According to r2SCAN+rVV10, ZnBe3Te4 [P-43m] has a magnetic moment of 0.00 μB per atom.
At the HSEsol level, Cd7 Mg8 S8 Se8 Zn1 [Cm, no. 8] shows a magnetic moment of 0.00 μB per atom.
At the DFT (r2SCAN) level, intermetallic CoIr<sub>5</sub> [Cmmm, no. 65] shows a magnetic moment of 0.00 μB per atom.
At the r2SCAN+rVV10 level, mercury zinc sulfide (HgZn<sub>2</sub>S<sub>3</sub>) [Imm2, no. 44] shows a magnetic moment of 0.00 μB per atom.